Calculated properties

compound; space group; case; method; remark; result
amorphous In-Zn-O with In:Zn = 2:1; -; "O atom (neighbours In at 2.04 Å (which has 4 O), In at 2.11 Å (6 O), In at 2.20 Å (5 O); 2.5 Å from the defect) at interstitial H (charge -1; as H on metal; nearest metals In at 1.8 Å, In at 1.8 Å, In at 3.2 Å, In at 3.5 Å and In at 3.6 Å)"; HSE06 ΔSCF on r2SCAN geometries; "not checked against measurements; a learned potential made the glass; usually not the lowest form at this charge; includes a lasting rearrangement of the glass; without the cell's charged background, about 0.2 eV higher per unit of positive charge"; core-level O 1s binding-energy shift (relative to its element's mean in the defect-free film) -0.55 eV
CH₂C(C)CH₂* → CH₂C(C)CH* + H* over the clean Al-terminated D023-ZrAl₃(110) surface; -; -; RPBE//rev-vdW-DF2; not checked against measurements; reaction energy (each species adsorbed separately) 0.15 eV
Re; P63/mmc; in shear on (0001) along [2-1-10], other stresses relaxed; DFT (r2SCAN); in r2SCAN the structure is unstable, or nearly so, even before it's strained; "strain energy (at 14% shear strain) 135.4 meV/atom; strain energy (at 17.5% shear strain) 189.7 meV/atom"
cubic boron monoarsenide; -; Sc dopant on a B site, in its lowest form at each charge; hybrid DFT (HSE06); not checked against measurements; "change in formation energy at a hydrostatic volume change of -1.5% (charge +1, Fermi level at the valence band top) 275 meV; change in formation energy at a hydrostatic volume change of +1.5% (charge +1, Fermi level at the valence band top) -272 meV; change in formation energy at -1% strain under uniaxial stress along [110] in the most favourable orientation (charge +1, Fermi level at the valence band top) 144 meV; change in formation energy at +1% strain under uniaxial stress along [110] in the most favourable orientation (charge +1, Fermi level at the valence band top) -144 meV"
amorphous Co50Mo50; -; melt-quenched, begun with parallel moments; LDA on PBEsol geometries; a learned potential made the glass; "mean size of an atom's magnetic moment 0.01 μB; largest size of an atom's magnetic moment 0.59 μB"
(101) surface of α-cristobalite SiO₂ with 4.9 Q³ silanols per nm²; -; reaction O-H* + Nb(NtBu)(NEt2)3 → O-Nb(NtBu)(NEt2)2* + HNEt2 (first ligand exchange), 1.63 nm² cell; r2SCAN+rVV10; not checked against measurements; "adsorption energy before reaction (negative if bound) -1.37 eV; reaction energy (from the separated reactants to the separated products) -1.59 eV; reaction energy (from the separated reactants to the separated products, at the best site found) -1.75 eV; reaction energy (from the separated reactants to the adsorbed products, before desorption) -2.04 eV; desorption energy of the gaseous product 0.45 eV"
Nb self-diffusion along the Σ5 (310)[001] symmetric tilt grain boundary in bcc Nb; -; -; RPBE; the same calculation in r2SCAN missed its lab check; "migration barrier of the Nb vacancy (along [001]) 0.17 eV; migration barrier of the Nb vacancy (along [1-30]) 0.17 eV; migration barrier of the Nb self-interstitial (along [001]) 0.02 eV"
bare, unpassivated (101̄0) GaN; -; "Cl atom (in Cl4Si2; bonded to Si; one of 2 alike) of reacted Si2Cl6 (split into Cl4Si2 (on Ga and N) and 2 × Cl (on Ga)), coverage 1.01 per nm²"; PBEsol ΔSCF on r2SCAN+rVV10 geometries; "not checked against measurements; other products may be lower"; core-level Cl 2p3/2 binding-energy shift (relative to Cl bonded to Si in gaseous Si2Cl6) -1.41 eV
bare amorphous InGaZnO₄; -; one impact of a neutral 15 eV Ar atom, incident along the normal, on a line that passes 0.86 Å from O 2.0 Å below the top and 1.02 Å from Zn 2.0 Å below the top, slab at 0 K; r2SCAN molecular dynamics; "not checked against measurements; the total energy wasn't well conserved; one trajectory, not a mean; a learned potential made the glass"; "kinetic energy of the reflected Ar 3.19 eV; share of its energy that the reflected Ar keeps 21.3 %"
gaseous In(allyl)3; -; name: tris(allyl)indium; binary-encounter-Bethe (BEB) theory on G0W0 levels//ωB97X-D3(BJ); not checked against measurements; "electron-impact ionization rate coefficient (Maxwellian electrons, kT = 2 eV) 1.3e-15 m³/s; electron-impact ionization rate coefficient (Maxwellian electrons, kT = 3 eV) 8.5e-15 m³/s; electron-impact ionization rate coefficient (Maxwellian electrons, kT = 5 eV) 4.7e-14 m³/s; electron-impact ionization rate coefficient (Maxwellian electrons, kT = 10 eV) 2.2e-13 m³/s"
the reaction SiH3N(CH3)2* → N(CH3)2* + SiH3* on Si-terminated NbSi2(10-12) precovered with 13.7 Si per nm²; -; 1.53 nm² cell; rev-vdW-DF2; "this method missed its lab check on clean surfaces' barriers; the layer has a lower arrangement that the search missed; the surface itself rearranges; it binds differently on the clean surface"; energy of the transition state less that on the clean surface, both relative to the gas 0.99 eV
breaking of the Si-N bond of the SiN_x model cluster Si(NH₂)₃-NHSi(OH)₃ by the HF/H₃O⁺ pair in water; -; 3 further explicit waters, etchant at 1 mol/L, its parts already together, associative path; PBE0-D3(BJ)/SMD//B3LYP-D4; "this method missed its lab check; probably overstates the barrier, as another protonated group would leave first; ωB97M-V's Si-N barriers are far below those from measured etch rates"; "Gibbs energy barrier at 25 °C (largest rise from the reactants or any minimum reached first) 51.9 kJ/mol; log10 of the Eyring rate per bond in s⁻¹ (25 °C, 1 mol/L of preassociated etchant) 3.7"
In₂O₃:Se (Ia-3, 6.25% of In sites, [Se] = 1.9×10²¹ cm⁻³); -; periodic array of neutral dopants, site beside 6 O, at the undoped r2SCAN lattice, site symmetry 1, no spin-orbit coupling; TASK on r2SCAN geometries; "not checked against measurements; another form is close in energy, and other methods may prefer it"; Fermi level above the conduction band edge (undoped host with as many electrons in jellium) 1.611 eV
the reaction CCCHCHO* → CHCHCC* + O* on Rh(100); -; -; optB88-vdW//rev-vdW-DF2; the same calculation in rev-vdW-DF2 missed its lab check; activation barrier from the adsorbed reactant 1.17 eV
FE PbZr₀.₅Ti₀.₅O₃ (tetragonal, P4mm, (001) orientation) contacted on both sides by TiN(001) electrodes shorted together; -; 16 cation planes thick, ending in (Zr,Ti)O2 below and PbO above, ordered alloy, rock-salt TiN strained to fit the film, abrupt single-domain model, polarized toward the top interface, planes counted from the interface that the polarization points away from; r2SCAN+rVV10; "not checked against measurements; the electrode is strained by up to 5.5%"; "mean cation Bader charge in cation plane 13 2.45 e; mean cation Bader charge in cation plane 14 1.39 e; mean cation Bader charge in cation plane 15 2.46 e; mean cation Bader charge in cation plane 16 0.79 e"
T-phase (P42/nmc) HfO₂ (101) film with 5 layers of metal ions and vacuum on both sides; -; indexed on a 3.6 × 3.6 × 5.2 Å cell, with 1 H2O taken up on each face per 45 Å² cell; one-shot HSE06 on r2SCAN+rVV10 orbitals and geometries; "the same calculation in r2SCAN+rVV10 missed its lab check; the bare film is only metastable"; energy change from the bare film (per H2O taken up, negative if favorable) -1.664 eV
an O vacancy holding one H in amorphous In-Si oxide (In:Si = 14:1); -; mean over 3 sites with 3 In around the site; hybrid DFT (HSE06); "a learned potential made the glass; not checked against measurements; the RPA puts such levels lower in energy; some of its traps are shallow in r2SCAN, and may ionise in a larger cell; leaves out sites that trap nothing; at some sites another trap is over 1 eV lower"; "transition level below conduction band (+1/-1) -0.93 eV; transition level below conduction band (+1/-1, after any downhill hop at each charge) -1.14 eV"
cubic elemental silicon; No. 227; Rh substituting for Si at an undissociated screw dislocation, Burgers vector 1/2⟨110⟩, line along ⟨110⟩, core structure: glide set, reconstructed with a double period, one defect per 15.4 Å of line; DFT (r2SCAN); not checked against measurements; "transition level above the bulk valence band (+1/0, in the bulk) 0.43 eV; transition level above the bulk valence band (0/-1, in the bulk) 0.72 eV"
NH₂/H-terminated AlN(101̄0) (one NH₂ on each surface Al, one H on each surface N); -; "band of the wag of NH2 bonded to Al (mixed with the bend of NH bonded to Al and Mo; the lower in wavenumber of 2 such; one mode per cell) at the reacting site after the step N-H* + MoO2Cl2 → N-MoO2Cl* + HCl, 0.9 nm² cell"; rev-vdW-DF2; "the product may have lower forms; less sure, as it couples to atoms that were held"; harmonic wavenumber 580 cm-1
amorphous In-Zn oxide (In:Zn = 5:1); -; "O atom (bonded to 3 In; 3.07 Å from the defect) at an O vacancy holding one H (charge -1; as H on metal; the missing O was bonded to 4 In; nearest metals In at 2.0 Å, In at 2.2 Å, In at 2.3 Å, In at 2.4 Å and Zn at 3.3 Å)"; LAK on r2SCAN geometries; "such values missed their lab check; a learned potential made the glass; it may ionize in a larger cell; metals trap two of the electrons, and in HSE06 such forms are almost never as stable as charge +1"; quadrupole coupling C_Q of ¹⁷O 4.37 MHz
the reaction Ru(PhEt)(chd)* + O* → Ru(cyclo[C(CH2CH2)CHCHCHCHCH])(chd)* + OH* on Ru(10-15) precovered with 5.9 O per nm²; -; 1.69 nm² cell, PhEt: ethylbenzene, chd: 1,3-cyclohexadiene; RPBE//rev-vdW-DF2; "a bond is so stretched that an adsorbate may be little more than its pieces; the layer rearranges into a higher form than its reference, and a lower one may exist; the barrier may be far too high, as the path may not begin at the reactant's lowest pose; the search may have missed a lower arrangement of the layer"; activation barrier from the separately adsorbed reactants 2.86 eV
amorphous In-Ga-O with In:Ga = 1:2; -; "Ga atom (bonded to 5 O; 2.76 Å from the defect) at an O vacancy with one H 2.7 Å away (charge -1; as H on metal; the missing O was bonded to 1 In and 2 Ga; the metals nearest to the vacant site are Ga at 0.8 Å, In at 2.3 Å, Ga at 2.8 Å, Ga at 3.2 Å and Ga at 3.5 Å)"; DFT (r2SCAN); "not checked against measurements; a learned potential made the glass; metals trap two of the electrons, and in HSE06 such forms are almost never as stable as charge +1; without the cell's charged background, about 0.2 eV higher per unit of positive charge; with the core hole its sign may differ"; "initial-state Ga 1s binding-energy shift (relative to its element's mean in the defect-free film) 0.31 eV; initial-state Ga 1s binding-energy shift (relative to the same atom without the defect) 0.45 eV"
cleavage of cyclo[C(CH₃)(SiI₃)CHCHCHCH]* into (MeCp)* and SiI₃* on the (010)-oriented, Sc/Si-terminated ScSi surface (axes c < a < b); -; -; optB88-vdW//rev-vdW-DF2; "the same calculation in rev-vdW-DF2 missed its lab check; it probably has a faster way to split; only an estimate, as no saddle converged; a reactant or product has no intact minimum"; energy of the transition state relative to the gas-phase reactant -1.96 eV
Ge dangling bond with three Ge back-bonds in the near-interface region of Ge(001) covered by GeO₂; -; 0.9 Å into the Ge from interface 1, total charge 0, reaction: Ge-H + HCl → Ge-Cl + H2; HISS + transition-state theory with a kT/h prefactor; "one path at one site in one model; not checked against measurements"; "log10 of the zero-point-corrected forward rate per second (at 125 °C) -10.0; log10 of the zero-point-corrected forward rate per second (at 400 °C) -0.4; log10 of the zero-point-corrected reverse rate per second (at 125 °C) -2.3; log10 of the zero-point-corrected reverse rate per second (at 400 °C) 4.1"
4H-carborundum; -; Al dopant on a Si site complexed with a B dopant on a C site, 4H polytype, charge +1, spin 1/2, on the hexagonal site of Si and the quasi-cubic site of C, about Cs symmetry, nucleus: B with 3 Si at 1.93 to 1.96 Å and 1 Al at 2.38 Å, part of the defect and with the most spin; hybrid DFT (HSE06); "this charge is never the stable one; probably depends on the cell's size; in a test radical the isotropic part was over 25% off the all-electron value"; "isotropic ¹¹B hyperfine coupling a 4.33 MHz; axial ¹¹B hyperfine coupling b (A∥ = a + 2b) 13.8 MHz"
substrate-free HfO₂ film 6 cation layers thick, cut parallel to the (001) plane of the monoclinic P21/c crystal; -; 2×1 cell, bare, doped with 1 Ba for Hf and 1 O vacancy per 53 Å² cell, dopants in the second cation layer; r2SCAN+rVV10; not checked against measurements; "mean effective coordination number of Ba 6.9; mean bond length of Ba 2.626 Å; mean Bader charge of Ba 1.56 e; shortest distance from Ba to O vacancy 1.10 Å; mean change in the bond vectors far from the dopants 0.09 Å"
Si₃H₈* → SiH₃SiHSiH₃* + H* on Co/Si-terminated CoSi(100) with 1.9 EtCp/nm² preadsorbed; -; 1.56 nm² cell; harmonic transition-state theory on optB88-vdW//rev-vdW-DF2; "the same calculation in rev-vdW-DF2 missed its lab check on clean surfaces' barriers; the barrier may be too high, as the path starts above the reactants' lowest state"; "log10 of the backward rate constant in s⁻¹ (300 °C, per site at unit coverages) 4.9; log10 of the reaction probability per collision from the gas (300 °C, if the layer doesn't block it) 0.0"
a-In₂O₃; -; "O atom (bonded to 4 In; to 3 In without the defect; 3.19 Å from the defect) at an O vacancy holding one H (charge +1; as H on metal; the missing O was bonded to 3 In; nearest metals In at 2.1 Å, In at 2.2 Å, In at 2.3 Å, In at 3.1 Å and In at 3.2 Å)"; LAK on r2SCAN geometries; "such values missed their lab check; a learned potential made the glass; the sign means little, as η is near 1"; quadrupole coupling C_Q of ¹⁷O -1.99 MHz
P at a subsurface interstitial site of Pd(111); -; 1.7 P atoms/nm², most stable site 2.15 to 4.3 Å deep; rev-vdW-DF2; this method missed its lab check on pure metals; "absorption energy (P taken from gaseous PH3 minus 3/2 H2, negative if exothermic) -1.17 eV; energy relative to P on the surface 0.86 eV"
missing N atom near the interface of a Si₂N₂O film on Si(001); -; 3.3 Å into the amorphous Si2N2O from interface 1, at a site bonded to 3 Si; hybrid DFT (HSE06); "one site in one model; this method missed its lab check"; "vertical level above valence band of Si (charge -1 to 0) 0.16 eV; relaxation energy after the vertical transition (charge -1 to 0) 0.88 eV; mass-weighted displacement ΔQ between the charge states (0/-1) 2.2 amu^½ Å"
gas-phase ligand exchange Si(CH₃)₃(N(CH₃)₂) + PH₃ → CH₃N(CH₃)Si(CH₃)₂PH₂ + CH₄; -; -; transition-state theory with Eckart tunneling on ωB97M-V//ωB97X-D3(BJ); this method missed its lab check on rates; "log10 of the reaction probability per collision (100 °C, high-pressure limit) -42.7; log10 of the reaction probability per collision (200 °C, high-pressure limit) -34.8; log10 of the reaction probability per collision (300 °C, high-pressure limit) -29.6; log10 of the reaction probability per collision (400 °C, high-pressure limit) -25.9"
post-reaction complex of the ligand exchange WH(O)₂Cl + SiH₄ → WH₂(O)₂ + SiH₃Cl in the gas phase; -; singlet; ωB97M-V//ωB97X-D3(BJ); not checked against measurements; enthalpy at 298 K relative to the separated reactants 29.1 kJ/mol